{"formula": "amorphous InGaZnO₄ generated with a cooling rate of 3 K/ps", "case": "O atom (bonded to 2 In, 1 Ga and 1 Zn; 2.82 Å from the defect) at an O vacancy (charge 0; the missing O was bonded to 1 In and 2 Ga; nearest metals Ga at 1.5 Å, Ga at 1.7 Å, In at 2.4 Å, In at 3.2 Å and Ga at 3.6 Å)", "xc": "r2SCAN", "remark": "not checked against measurements; a learned potential made the glass; with the core hole its sign may differ", "initial-state O 1s binding energy relative to the average for oxygen in the defect-free film [eV]": 0.14, "initial-state contribution to the O 1s binding energy shift, referenced to the same atom with no defect present [eV]": -0.08}